Computed values

Task: estimate the r2SCAN with HSE06 band edges result for a lithium-on-platinum antisite defect in Li₂Pt(IO₃)₆ in P3, no. 143 (remark: further charges may be stable).
Answer: unpaired electrons (charge -1) 0.00, unpaired electrons (charge -2) 1 and unpaired electrons (charge -3) 0.00

Task: estimate the r2SCAN with HSE06 band edges result for sodium at the barium position in Ba₂NH in R3̄m, no. 166 (remark: further charges may be stable).
Answer: unpaired electrons (charge +2) 1 and unpaired electrons (charge -1) 0.00

Task: estimate the r2SCAN with HSE06 band edges result for the strontium vacancy in Sr₂CuO₂Br in R3̄m, no. 166.
Answer: unpaired electrons (charge 0) 2, unpaired electrons (charge -1) 1 and unpaired electrons (charge -2) 0.00

Q: What does r2SCAN+rVV10 with HSE06 band edges give for a sulfur-on-germanium antisite defect in SnGeS₃ in P2₁/c, no. 14?
A: The unpaired electrons (charge +2) is 0.00, the unpaired electrons (charge 0) is 0.00, the unpaired electrons (charge -1) is 1 and the unpaired electrons (charge -2) is 0.00.

Q: What does r2SCAN with HSE06 band edges give for aluminum at the titanium position in TiO₂-II in Pbcn, no. 60?
A: The unpaired electrons (charge +1) is 0.00, the unpaired electrons (charge 0) is 1 and the unpaired electrons (charge -1) is 0.00.

Q: What does r2SCAN with HSE06 band edges give for magnesium at the gallium position in chalcopyrite Ga₀.₅Al₀.₅N (remark: further charges may be stable)?
A: The unpaired electrons (charge 0) is 1 and the unpaired electrons (charge -1) is 0.00.

Task: estimate the r2SCAN with HSE06 band edges result for Mg vacancy in Mg2InSbN4 in Pmn21 (remark: further charges may be stable).
Answer: unpaired electrons (charge +3) 1, unpaired electrons (charge +2) 0.00, unpaired electrons (charge 0) 0.00 and unpaired electrons (charge -2) 0.00

Q: What does r2SCAN with HSE06 band edges give for Pb on Zn's site in ZnInGaO4 in R3m (remark: further charges may be stable)?
A: The unpaired electrons (charge +2) is 0.00, the unpaired electrons (charge +1) is 1 and the unpaired electrons (charge 0) is 0.00.

Q: What does r2SCAN with HSE06 band edges give for a niobium-on-strontium antisite defect in Sr₂NbN₃ in C2/c, no. 15 (Wyckoff site 8f, x = 0.23, y = 0.12, z = 0.42)?
A: The unpaired electrons (charge +3) is 0.00, the unpaired electrons (charge +2) is 1, the unpaired electrons (charge +1) is 2, the unpaired electrons (charge 0) is 3 and the unpaired electrons (charge -1) is 0.00.

Q: What does r2SCAN with HSE06 band edges give for cerium at the gallium position in ordered Ga₁.₅Al₀.₅O₃ in P1̄, no. 2 (2i site at (0.08, 0.32, 0.19))?
A: The unpaired electrons (charge +1) is 0.00 and the unpaired electrons (charge 0) is 1.

Q: What does r2SCAN with HSE06 band edges give for carbon at the nitrogen position in wurtzite AlN?
A: The unpaired electrons (charge +3) is 0.00, the unpaired electrons (charge +1) is 2, the unpaired electrons (charge 0) is 1 and the unpaired electrons (charge -1) is 0.00.

Q: What does r2SCAN+rVV10 with HSE06 band edges give for zirconium at the scandium position in Cs₂LiScCl₆ in R3̄m, no. 166 (on the 3b lattice site at 0, 0, 0.5) (remark: further charges may be stable)?
A: The unpaired electrons (charge +1) is 0.00 and the unpaired electrons (charge 0) is 1.

Task: estimate the r2SCAN with HSE06 band edges result for beryllium at the boron position in KBOF₂ in P2₁/c, no. 14 (site multiplicity 4, Wyckoff letter e, coordinates 0.08 0.15 0.18).
Answer: unpaired electrons (charge 0) 1 and unpaired electrons (charge -1) 0.00

Q: What does r2SCAN with HSE06 band edges give for Y on Ca's site in CaCo2O4 in Pnma (remark: further charges may be stable)?
A: The unpaired electrons (charge +1) is 0.00 and the unpaired electrons (charge 0) is 1.

Task: estimate the r2SCAN with HSE06 band edges result for magnesium at the yttrium position in YAG (Y₃Al₅O₁₂) in Ia3̄d, no. 230 (remark: further charges may be stable).
Answer: unpaired electrons (charge +1) 0.00, unpaired electrons (charge 0) 1 and unpaired electrons (charge -1) 0.00

Task: estimate the r2SCAN with HSE06 band edges result for the oxygen vacancy in beta-NbON (remark: further charges may be stable).
Answer: unpaired electrons (charge +2) 0.00, unpaired electrons (charge +1) 1 and unpaired electrons (charge 0) 0.00